At the r2SCAN level, the (010) face of tsumgallite (HGaO2) (4.5 Å slab) shows an ionization potential of 8.8 eV.

According to r2SCAN, a bismuth-on-platinum substitution (Bi_Pt) in tetragonal diplatinum silicide (1-in-32 replacement) has a lattice constant a of 3.960 Å, a length of lattice vector c of 6.035 Å, an average bond length at the dopant site (10 nearest neighbors) of 2.842 Å and a relative change in mean atomic volume of 2.062 %.

At the r2SCAN level, ZrSbSe (space group No. 71) shows an E_form of -1.1 eV atom⁻¹.

According to vdW-DF3-opt2, CaAuZn3(110) (space group No. 63) (20.5 Å slab) has a vacuum work function of 4.0 eV.

At the r2SCAN level, La2ZnCrO6(11-20) (space group No. 148) (8.3 Å slab) shows an ionization potential of 5.0 eV.

According to r²SCAN0, BaCaCdAsBi (space group No. 36) has a calculated E_gap of 1.7 eV.

According to PET-MAD-S 1.6 (machine-learned potential), PdSiGe2P2 (space group No. 1) has an E_form of -0.2 eV atom⁻¹.

According to r2SCAN, a gallium-on-palladium substitution (Ga_Pd) (11-fold site) in Pd2Ge (space group No. 157) (1-in-18 replacement) has a lattice constant a of 6.812 Å, a length of lattice vector c of 3.375 Å, an average bond length at the dopant site (11 nearest neighbors) of 2.784 Å and a relative change in mean atomic volume of 0.353 %.

At the PBEsol level, Ta5WSn2 (space group No. 115) shows an E_form of -0.1 eV atom⁻¹.

At the HSE06 level, an aluminum-on-tin substitution (Al_Sn) in A15 Mo3Sn (1-in-8 replacement) shows an energy of substitution of -1.3 eV.

At the r2SCAN level, MnIn2GeO6 (space group R3) shows a calculated largest eigenvalue gap in the neighborhood of the Fermi level of 0.809 eV and a calculated energy separation between the highest filled and lowest empty states of 0.377 eV.

At the rVV10 level, a neutral iodine self-interstitial (I_i) in ruthenium(III) iodide (space group No. 193) (24-atom host supercell, I-rich regime) (remark: doubtful: the cells may differ in a second way, such as a distortion that only some of them made, so their differences needn't come from the stated change) shows an energy of formation of 1.3 eV.

According to LDA, a phosphorus-on-sulfur substitution (P_S) in cadmium chromium sulfide thiospinel (12.5% P-doped) has a calculated energy separation between the highest filled and lowest empty states of 0.000 eV.

At the BEEF-vdW level, Ni2ZrGe2(100) (space group No. 139) (7.6 Å slab) (remark: doubtful: it includes the strain energy of another functional's geometry) shows a surface energy γ of 1.8 J/m².

At the r2SCAN level, nickel metaborate (space group No. 15) (remark: not the ground state) shows a maximum atom-resolved spin moment of 1.705 μB.

According to r2SCAN, a germanium-on-aluminum substitution (Ge_Al) (site 2 of 2) in AgCu15Al4 (space group No. 123) (12.5% Ge-doped) has an average bond length at the dopant site (12 nearest neighbors) of 2.582 Å and a relative change in mean atomic volume of 0.177 %.

At the PBEsol level, a neutral gallium self-interstitial (Ga_i) in ZnGa6SnN8 (space group No. 6) (relative to the pure elements, supercell of 32 atoms) shows an energy of formation of 5.7 eV.

According to Stillinger-Weber (force field), Cd5STe3Se (space group No. 6) has a S-wave velocity of the polycrystalline material of 2.060 km/s and an elastic-constant Debye temperature T_D of 218.2 K.

According to HSE06, Sr substituting for Ba in BaMg5Al2 (space group Immm) (25% Sr) has a density of states N(E) averaged over approximately E_F ± 0.4 eV of 0.348 states/eV per atom.

At the HSE06 level, Pd5AgSi (space group No. 123) shows a density of states N(E) averaged over approximately E_F ± 0.4 eV of 0.273 states/eV per atom.

At the PBEsol level, ScNi8Au3 (space group No. 160) shows a density of states N(E) averaged over approximately E_F ± 0.4 eV of 1.138 states/eV per atom.

At the r2SCAN level, the (010) surface of Cu2CdGeSe4 (space group Pmn21) (13.7 Å film) shows an ionization potential of 5.1 eV.

At the r²SCAN+rVV10 level, neutral antisite molybdenum on the selenium sublattice (Mo_Se) (site 4 of 4) in WTiMo2Se8 (space group No. 44) (relative to the pure elements, supercell of 24 atoms) shows an energy of formation of 3.8 eV.

At the RPA@r²SCAN level, TiV3Rh4 (space group No. 139) (remark: doubtful: the cell and its end members may not have kept one structure) shows a mixing energy relative to TiRh and VRh in the P4/mmm structure of 1.998 meV atom⁻¹.

At the HISS level, a selenium-on-tellurium substitution (Se_Te) (6-fold site) in a sheet of gadolinium tritelluride (1-in-24 replacement) shows a density of states N(E) averaged over approximately E_F ± 0.4 eV of 0.160 states/eV per atom, a total spin magnetic moment of the cell of 55.83 μB and a maximum atom-resolved spin moment of 7.088 μB.

According to r2SCAN, a silicon-on-phosphorus substitution (Si_P) (site 2 of 3) in ordered AlP0.6As0.4 (space group No. 8) (1-in-15 replacement) has a lattice constant a of 13.07 Å, a b-axis length of 3.938 Å, a length of lattice vector c of 9.629 Å, an average bond length at the dopant site (4 nearest neighbors) of 2.426 Å and a relative change in mean atomic volume of 0.590 %.

According to r2SCAN, NbTi2SiC4 (space group P3m1) has a cell volume per atom of 13 Å³ per atom.

According to HSE06, Nb5Se4(101) (space group No. 87) (9.7 Å slab) has a vacuum work function of 3.8 eV.

According to HSE06, Ir3CuAl4(110) (space group No. 123) (8.4 Å slab) (remark: doubtful: it includes the strain energy of another functional's geometry) has a surface energy γ of 1.9 J/m².

At the HSE06 level, RbCeSe2(11-20) (space group No. 166) (4.3 Å slab) shows an ionization potential of 4.9 eV.

According to GW (G0W0 from PBEsol), zinc metasilicate(010) (space group No. 30) (7.2 Å slab) has a calculated E_gap of 5.5 eV.

At the PBEsol+DMFT level, a neutral titanium vacancy (V_Ti) (next to 4 Co, 4 Ru and 6 Ti) in Ti3MoRuCo (space group No. 99) (calculated in a cell of 24 atoms) shows a largest lasting magnetic moment of any d shell in the paramagnetic regime of 0.255 μB and a largest instantaneous d-shell magnetic moment of 1.785 μB.